YSc2InN4 (I4/mmm)
functional: PET-MAD-S 1.6 (machine-learned potential)
lowest optical-branch frequency at the BZ center (negative for an imaginary mode): 161.5 1/cm

tetragonal hafnium zirconium nitride (HfZrN2) (P4/mmm), (110) facet, 9.1 Å thick film
functional: PBE
average nearest-neighbor distance ⟨dNN⟩: 2.216 Å
height difference between the highest and lowest nuclei in the film: 7.013 Å
min. internuclear distance: 2.135 Å

rhombohedral SrSbSe3 (R-3), two-dimensional structure, 2-layer-thick film
functional: PBE+rVV10L
computed band gap Eg: 1.32 eV

monoclinic Ca2ZnGe3H2 (Pm), substitutional lithium impurity at the calcium site (site 1 of 2), 1 in every 8 substituted
functional: PBE
density of states N(E) averaged over approximately EF ± 0.4 eV: 0.113 states/eV per atom